DFT results

| Crystal | Symmetry | Method | Remark | Magnetization M [Bohr magnetons per atom] | lab value |
|---|---|---|---|---|---|
| Sc₄SbS₃ | R3̄m | r2SCAN+rVV10 | - | 0.00 | - |
| Nb₅Ni₄P₄ | I4/m | r²SCAN | - | 0.00 | - |
| Sc2InTe4 | Cmcm | r2SCAN+rVV10 | - | 0.00 | - |
| half-Heusler NbRuSb | F4̄3m | r²SCAN | - | 0.00 | - |
| Tl₂Mo₂TeO₉ | P2₁/c | r2SCAN+rVV10 | - | 0.00 | - |
| Ba₁₆InAl₃₁O₆₄ | P1 | r²SCAN | - | 0.00 | - |
| Heusler ScPd₂Al | - | r²SCAN | - | 0.00 | - |
| CaTi₂O₄ | Cmcm | r²SCAN | - | 0.00 | - |
| L21 Co₂ZrAl | - | r2SCAN+rVV10 | - | 0.00 | saturation moment per atom = 0.152 μB (L2_1) |
| CaGa4O7 | C2/c | HSE | - | 0.00 | - |
| zinc blende SnC | - | r2SCAN+rVV10 | - | 0.00 | - |
| BaMo2TeO9 | P21 | r2SCAN+rVV10 | - | 0.00 | - |
| SrLa₂Sc₂O₇ | I4/mmm | HSE | - | 0.00 | - |
| Heusler LuPd2In | Fm-3m | r²SCAN | - | 0.00 | - |
| GeSb₂Se₄ | R3̄m | vdW-DF-cx | - | 0.00 | - |
| PtIn | C2/m | revTPSS | - | 0.00 | - |
| LaIr | Cmcm | r²SCAN | - | 0.00 | - |
| Ca3Pt2 | R-3 | r2SCAN+rVV10 | - | 0.00 | - |
| Ba₄In₂Te₂Se₅ | P4/mbm | r2SCAN+rVV10 | - | 0.00 | - |
| Cd₄ZnSe₅ | R3m | HSE | - | 0.00 | - |
| CaSbO3 | R3 | r²SCAN | - | 0.00 | - |
| Y₂InGaGe | Pmc2₁ | r²SCAN | - | 0.00 | - |
| In₄Sb₂S₉ | P2₁/m | r2SCAN+rVV10 | - | 0.00 | - |
| ZnIn₂SnO₆ | R3 | r2SCAN+rVV10 | - | 0.00 | - |
| Rb₃PbNb₄(PO₄)₈ | Cm | HSE | the magnetic order is undecided | 0.02 | - |
| Nd₂NiCoO₆ | P2₁/c | r²SCAN | 4f moments left out | 0.30 | - |
| Y₃NiAl₃Ge₂ | P6̄2m | r²SCAN | - | 0.00 | - |
| La₂ZrN | Immm | r2SCAN+rVV10 | - | 0.00 | - |
| 1T-MoS₂ | - | rev-vdW-DF2 | - | 0.00 | - |
| LiGe3AsTe5 | Cm | r2SCAN+rVV10 | - | 0.00 | - |
| NbBS | R3̄m | r2SCAN+rVV10 | - | 0.00 | - |
| La₆Co₁₃Bi | I4/mcm | r²SCAN | - | 1.01 | - |